First-principles data

[unimolecular rate theory on ωB97M(2)//PBE0-D3(BJ)] gaseous Al(N(CH3)2)2I, 10 Pa in 100 Pa of N2 (remark: the same calculation in ωB97M-V missed its lab check on main-group rates): common logarithm of the total one-step unimolecular decomposition rate constant, in s⁻¹, at 100 °C = -11.7, common logarithm of the total one-step unimolecular decomposition rate constant, in s⁻¹, at 200 °C = -6.4, common logarithm of the total one-step unimolecular decomposition rate constant, in s⁻¹, at 300 °C = -2.9, common logarithm of the total one-step unimolecular decomposition rate constant, in s⁻¹, at 400 °C = -0.4, temperature at which the total single-step unimolecular decomposition rate constant reaches 0.01 s⁻¹ = 330 °C
[unimolecular rate theory on ωB97M(2)//PBE0-D3(BJ)] gaseous SiCl3OC(CH3)(CHC(CH3)(O)), 10 Pa in 100 Pa of N2 (remark: the same calculation in ωB97M-V missed its lab check on main-group rates; faster routes may be missing): common logarithm of the total one-step unimolecular decomposition rate constant, in s⁻¹, at 100 °C = -28.4, common logarithm of the total one-step unimolecular decomposition rate constant, in s⁻¹, at 200 °C = -19.1, common logarithm of the total one-step unimolecular decomposition rate constant, in s⁻¹, at 300 °C = -13.1, common logarithm of the total one-step unimolecular decomposition rate constant, in s⁻¹, at 400 °C = -8.8, temperature at which the total single-step unimolecular decomposition rate constant reaches 0.01 s⁻¹ = 625 °C
[unimolecular rate theory on CCSD(T)//PBE0-D3(BJ)] gaseous Si(CH3)3(OH), 10 Pa in 100 Pa of N2 (remark: the same calculation in ωB97M-V missed its lab check on main-group rates; faster routes may be missing): common logarithm of the total one-step unimolecular decomposition rate constant, in s⁻¹, at 100 °C = -24.4, common logarithm of the total one-step unimolecular decomposition rate constant, in s⁻¹, at 200 °C = -16.5, common logarithm of the total one-step unimolecular decomposition rate constant, in s⁻¹, at 300 °C = -11.4, common logarithm of the total one-step unimolecular decomposition rate constant, in s⁻¹, at 400 °C = -7.8, temperature at which the total single-step unimolecular decomposition rate constant reaches 0.01 s⁻¹ = 655 °C
[unimolecular rate theory on r2SCAN-D4//PBE0-D3(BJ)] gaseous AlH2Br, 10 Pa in a N2 background of 100 Pa (remark: the same calculation in ωB97M-V missed its lab check on main-group rates; the program warned about an electronic state): common logarithm of the total one-step unimolecular decomposition rate constant, in s⁻¹, at 100 °C = -28.5, common logarithm of the total one-step unimolecular decomposition rate constant, in s⁻¹, at 200 °C = -20.0, common logarithm of the total one-step unimolecular decomposition rate constant, in s⁻¹, at 300 °C = -14.6, common logarithm of the total one-step unimolecular decomposition rate constant, in s⁻¹, at 400 °C = -10.8